Simulation summary

Calculations on ZnAu2RhO4 (P2/m) with PBEsol, at 300 K with vibrations yield a mean atomic volume at T = 300 K from the PBEsol functional with lattice vibrations of 12.41 Å³/atom.